DFT results

When Bi2AgTeS3 [R-3m] is calculated with r2SCAN+rVV10, the imaginary dielectric function ε2 (interband only) at 3 eV is 16 and the imaginary dielectric function ε2 (interband only) at 5 eV is 9.7.
We ran r²SCAN on Pt5Cu4Al [P4/mmm] and found that its imaginary dielectric function ε2 (interband only) at 3 eV is 11 and its imaginary dielectric function ε2 (interband only) at 5 eV is 5.5.
When Pt6Pd6Ca [Immm] is calculated with r²SCAN, the imaginary dielectric function ε2 (interband only) at 0.5 eV is 137, the imaginary dielectric function ε2 (interband only) at 0.75 eV is 80, the imaginary dielectric function ε2 (interband only) at 1 eV is 54, the imaginary dielectric function ε2 (interband only) at 1.25 eV is 41, the imaginary dielectric function ε2 (interband only) at 1.5 eV is 28 and the imaginary dielectric function ε2 (interband only) at 2 eV is 17.
When AlCrIr2 [P4/mmm] is calculated with r²SCAN, the imaginary dielectric function ε2 (interband only) at 3 eV is 28 and the imaginary dielectric function ε2 (interband only) at 5 eV is 8.0.
We ran r²SCAN on V2BaP2 [I4/mmm] and found that its imaginary dielectric function ε2 (interband only) at 0.5 eV is 22, its imaginary dielectric function ε2 (interband only) at 0.75 eV is 26, its imaginary dielectric function ε2 (interband only) at 1 eV is 31, its imaginary dielectric function ε2 (interband only) at 1.25 eV is 21, its imaginary dielectric function ε2 (interband only) at 1.5 eV is 15 and its imaginary dielectric function ε2 (interband only) at 2 eV is 11.
When Hf2NaTe4 [P2/m] is calculated with r2SCAN+rVV10, the imaginary dielectric function ε2 (interband only) at 3 eV is 3.1 and the imaginary dielectric function ε2 (interband only) at 5 eV is 10.
When Y2RhIrB2N2 [P-4m2] is calculated with r²SCAN, the imaginary dielectric function ε2 (interband only) at 3 eV is 9.1 and the imaginary dielectric function ε2 (interband only) at 5 eV is 7.1.
When AuHf2C [P63/mmc] is calculated with r²SCAN, the imaginary dielectric function ε2 (interband only) at 0.5 eV is 34, the imaginary dielectric function ε2 (interband only) at 0.75 eV is 28, the imaginary dielectric function ε2 (interband only) at 1 eV is 33, the imaginary dielectric function ε2 (interband only) at 1.25 eV is 21, the imaginary dielectric function ε2 (interband only) at 1.5 eV is 20 and the imaginary dielectric function ε2 (interband only) at 2 eV is 14.